Computed values

We ran DFT-PBEsol on GeCSi$_{4}$ (space group P-1) and found that its V/N is 16.7 A^3/atom.